Calculated properties

Task: estimate the DFT-r2SCAN result for B2Pt2Y (space group No. 15).
Answer: shear modulus of elasticity 62.4 GPa, tensile modulus 168 GPa, Poisson's ratio σ 0.35, ρ_calc 11.5 g/cm^3, bulk modulus of elasticity 179 GPa and AU 0.78

Task: estimate the DFT-HSE06 result for Cs2Ce2CdS6 (space group C2/m).
Answer: calculated minimum direct band gap 2.36 eV and calculated band gap with SOC 2.22 eV

Q: What does DFT-r2SCAN give for Ca2MgNi2 (space group No. 71)?
A: The volume per atom is 20.9 Å³/atom.

Task: estimate the DFT-HSE06 result for Li4Mn5O10 (space group No. 2).
Answer: magnitude of the largest Mn magnetic moment within atomic spheres 3.29 Bohr magnetons